Ruddlesden-Popper Sr2TiO4 [I4/mmm], Ga on Ti's site / the study of a defect (r2SCAN, against HSE06's band edges, with one trapped carrier's self-interaction removed) / mid-gap defect formation energy in the most favourable chemical-potential limit: -0.13 eV / defect formation energy E_f (most stable site, EF at mid-gap, growth conditions favoring the defect): -0.13 eV
Al4C2SeS [I-4], P substituting for Se (PSe) / the study of a defect (r2SCAN, against HSE06's band edges) / mid-gap defect formation energy in the most favourable chemical-potential limit: 1.33 eV / defect formation energy E_f (most stable site, EF at mid-gap, growth conditions favoring the defect): 1.33 eV
Lu2Mo4O15 [P2_1/c], S at an interstitial site (S_i) / the study of a defect (r2SCAN, against HSE06's band edges) / mid-gap defect formation energy in the most favourable chemical-potential limit: 3.11 eV / interstitial E_f at EF = Eg/2 (elemental chemical potential): 1.84 eV
SrGa2O4 [P2_1/c], Ni substituting for Ga (NiGa) / the study of a defect (r2SCAN, against HSE06's band edges) / mid-gap defect formation energy in the most favourable chemical-potential limit: 0.79 eV
Sr2Zr7O16 [R-3], Se at an interstitial site (Se_i) / the study of a defect (r2SCAN, against HSE06's band edges) / mid-gap defect formation energy in the most favourable chemical-potential limit: 4.98 eV / interstitial E_f at EF = Eg/2 (elemental chemical potential): 4.98 eV
La3SnO6 [R-3], Zn at an interstitial site (Zn_i) / the study of a defect (r2SCAN, against HSE06's band edges) / mid-gap defect formation energy in the most favourable chemical-potential limit: 1.57 eV / interstitial E_f at EF = Eg/2 (elemental chemical potential): 1.43 eV
Mg3HgTe4 [P-43m], Ag substituting for Mg (AgMg) / the study of a defect (r2SCAN+rVV10, against HSE06's band edges, with one trapped carrier's self-interaction removed) / mid-gap defect formation energy in the most favourable chemical-potential limit: 0.53 eV
Ag2(ClO4)(SCN) [C2/c], interstitial Ga / the study of a defect (r2SCAN, against HSE06's band edges) / mid-gap defect formation energy in the most favourable chemical-potential limit: 5.20 eV / interstitial E_f at EF = Eg/2 (elemental chemical potential): 1.31 eV
BaTi5O11 [P2_1/c], Al substituting for Ti (AlTi) / the study of a defect (r2SCAN, against HSE06's band edges) / mid-gap defect formation energy in the most favourable chemical-potential limit: 0.37 eV
BaSr3O4 [Pm-3m], K substituting for Sr (KSr) / the study of a defect (r2SCAN, against HSE06's band edges, with one trapped carrier's self-interaction removed) / mid-gap defect formation energy in the most favourable chemical-potential limit: -1.16 eV / defect formation energy E_f (most stable site, EF at mid-gap, growth conditions favoring the defect): -1.16 eV
Zn2Si2SbAs3 [C2], Tl substituting for Si (TlSi) / the study of a defect (r2SCAN, against HSE06's band edges) / mid-gap defect formation energy in the most favourable chemical-potential limit: 0.88 eV
Cd3BeS4 [I-42m], Sb substituting for Cd (SbCd) / the study of a defect (r2SCAN, against HSE06's band edges) / mid-gap defect formation energy in the most favourable chemical-potential limit: 1.08 eV / defect formation energy E_f (most stable site, EF at mid-gap, growth conditions favoring the defect): 1.08 eV
Zr3SnO8 [P-43m], Cl at an interstitial site (Cl_i) / the study of a defect (r2SCAN, against HSE06's band edges) / mid-gap defect formation energy in the most favourable chemical-potential limit: 6.18 eV / interstitial E_f at EF = Eg/2 (elemental chemical potential): 4.98 eV
In4GeS4 [Pa-3], Mg on Ge's site / the study of a defect (r2SCAN, against HSE06's band edges) / mid-gap defect formation energy in the most favourable chemical-potential limit: 2.22 eV
Lu2TiO5 [Cmcm], Na at an interstitial site (Na_i) / the study of a defect (r2SCAN, against HSE06's band edges, with one trapped carrier's self-interaction removed) / mid-gap defect formation energy in the most favourable chemical-potential limit: -1.26 eV / interstitial E_f at EF = Eg/2 (elemental chemical potential): -2.00 eV
NbSe2Cl2 [P-1], As substituting for Se (AsSe) / the study of a defect (r2SCAN+rVV10, against HSE06's band edges) / mid-gap defect formation energy in the most favourable chemical-potential limit: 0.58 eV
Nd3S2Br5 [Pnma], H at an interstitial site (H_i) / the study of a defect (r2SCAN+rVV10, against HSE06's band edges) / mid-gap defect formation energy in the most favourable chemical-potential limit: 1.50 eV
hexagonal BN, Be substituting for B (BeB) / the study of a defect (r2SCAN+rVV10, against HSE06's band edges, with one trapped carrier's self-interaction removed) / mid-gap defect formation energy in the most favourable chemical-potential limit: 1.49 eV
Pb2SbI [R-3m], Ni at an interstitial site (Ni_i) / the study of a defect (r2SCAN+rVV10, against HSE06's band edges) / mid-gap defect formation energy in the most favourable chemical-potential limit: 1.33 eV / interstitial E_f at EF = Eg/2 (elemental chemical potential): 1.00 eV
Ti2SnO6 [P-31m], Co on Ti's site / the study of a defect (r2SCAN, against HSE06's band edges) / mid-gap defect formation energy in the most favourable chemical-potential limit: 0.86 eV
MgCdGe2As4 [I-4], Cu at an interstitial site (Cu_i) / the study of a defect (r2SCAN+rVV10, against HSE06's band edges) / mid-gap defect formation energy in the most favourable chemical-potential limit: 1.10 eV / interstitial E_f at EF = Eg/2 (elemental chemical potential): 1.05 eV
AgCuHgSnTe4 [I-4], interstitial F / the study of a defect (r2SCAN, against HSE06's band edges) / mid-gap defect formation energy in the most favourable chemical-potential limit: 1.04 eV / interstitial E_f at EF = Eg/2 (elemental chemical potential): -2.24 eV
Sn3GeO5 [P2_1], Al at an interstitial site (Al_i) / the study of a defect (r2SCAN, against HSE06's band edges) / mid-gap defect formation energy in the most favourable chemical-potential limit: 3.21 eV / interstitial E_f at EF = Eg/2 (elemental chemical potential): -0.86 eV
Mg2Ge2As3P [C2], S at an interstitial site (S_i) / the study of a defect (r2SCAN, against HSE06's band edges) / mid-gap defect formation energy in the most favourable chemical-potential limit: 2.81 eV / interstitial E_f at EF = Eg/2 (elemental chemical potential): 0.71 eV